First-principles data

| crystal | space group | theory | net moment [μB per atom] |
|---|---|---|---|
| NaCa7 | Fm-3m, cubic | DFT (r2SCAN) | 0.00 |